DFT-r2SCAN gives La<sub>5</sub>Ru<sub>2</sub>Pt<sub>2</sub> in Cmce a bare plasma frequency ω<sub>pl</sub> of 2.23 eV, a Fermi velocity v<sub>F</sub> (rms) of 2.67 ×10⁵ m/s, a product of resistivity and mean free path of 29.1 ×10⁻¹⁶ Ω m², a smallest intraband plasma frequency of 2.12 eV, a maximum plasma energy ħω_p of 2.33 eV and a ρ × λ (best axis) of 26.7 ×10⁻¹⁶ Ω m².